compound	symmetry	case	functional	result
Hf2Au2In	P42/mnm	indium-site thallium (TlIn), 1 in every 8 substituted	DFT-r2SCAN	length of lattice vector a 7.557 angstrom; lattice parameter c 6.976 angstrom; mean distance between the dopant and its 14 nearest neighbours 3.256 angstrom; per-atom volume change ΔV/V_0 0.190 %
PdCo3SiGe3	Cm	palladium-site platinum (PtPd), 1 in every 4 substituted	DFT-r2SCAN	length of lattice vector a 11.69 angstrom; unit-cell edge length b 3.597 angstrom; lattice parameter c 5.406 angstrom; ⟨d_NN⟩ at the dopant site 2.288 angstrom; per-atom volume change ΔV/V_0 0.065 %